We ran PBE on KAsSe2 in Cc and found that its magnetic moment per atom is 0.0 μB per atom.
We ran r2SCAN on the Hf-Zr-Ni compound Hf2ZrNi9 in R-3m and found that its magnetic moment per atom is 0.0 μB per atom.
We ran r²SCAN+rVV10 on CeCI in C2/m and found that its maximum on-site magnetic moment is 0.76 Bohr magnetons, its volume magnetization μ_0M is 0.00 T and its energy gain of the FM state over the most stable alternative spin configuration is -22 meV per magnetic atom.
We ran r²SCANh on sodium iridium sulfide (NaIrS2) in R-3m and found that its calculated minimum vertical gap between the valence and conduction bands is 2.16 eV, its bandgap calculated with spin–orbit coupling (SOC) is 2.08 eV, its crystal density is 6.57 g/cm^3 and its formation energy with respect to competing phases is 17 meV atom⁻¹.